| Compound | Symmetry | Functional | Result |
|---|---|---|---|
| LiPbPO₄ | Pna2₁ | r2SCAN shifted to the HSE06 gap | refractive index n_a at 589 nm 1.86; refractive index for 589 nm light polarised parallel to the b-axis 1.87; c-axis refractive index at 589 nm 1.87 |
| Co₃NiAlGe₃ | R3 | r2SCAN | modulus of rigidity 93.5 GPa; Young's modulus of elasticity 240 GPa; Poisson ratio (ν) 0.28; density 8.33 g/cm^3; bulk modulus (K) 184 GPa; Ranganathan–Ostoja-Starzewski anisotropy index 0.04 |
| In₂SiO₅ | Pnnm | r2SCAN shifted to the HSE06 gap | refractive index n_a at 589 nm 1.74; refractive index for 589 nm light polarised parallel to the b-axis 1.76; c-axis refractive index at 589 nm 1.75 |
| CsTl2WCl8 | P2/m | r2SCAN+U+rVV10 | net magnetic moment μ 0.00 Bohr magnetons per atom |
| Lu(IO₃)F₂ | C2 | r2SCAN | conduction-band density-of-states effective mass 2.2 m0; conduction band effective density of states N_c at 300 K 8.3e+19 cm⁻³; energy difference between the first and second conduction bands 0.43 eV; effective mass (holes) 2.3 m0; m*_DOS,h 4.1 m0; valence-band effective DOS at 300 K 2.1e+20 cm⁻³ |
| NaSmP₂S₆ | P2₁/c | r2SCAN | ΔE_f -1.10 eV atom⁻¹ |
| Sc₄RuCu₂Zn | R3̄m | r2SCAN | scandium 3d occupation number per atom 1.9; mean energy of the filled scandium 3d states measured from the Fermi level -1.90 eV; ruthenium 4d occupation number per atom 7.6; mean energy of the filled ruthenium 4d states measured from the Fermi level -2.09 eV; copper 3d occupation number per atom 9.7; mean energy of the filled copper 3d states measured from the Fermi level -3.32 eV |
| La4Mn3TiO12 | P-1 | r2SCAN+U | average volume of lanthanum atoms by Bader partitioning 17.6 Å³; average volume of manganese atoms by Bader partitioning 8.1 Å³; average volume of titanium atoms by Bader partitioning 6.7 Å³; average volume of oxygen atoms by Bader partitioning 12.4 Å³ |